DFT results

We ran r2SCAN on orthorhombic intermetallic Ga₃Al₅ [Cmmm] and found that its E_form is 0.07 eV atom⁻¹. When ZnCm6Si2S14 [P3] is calculated with r2SCAN, the electron effective mass is 1.40 m_0.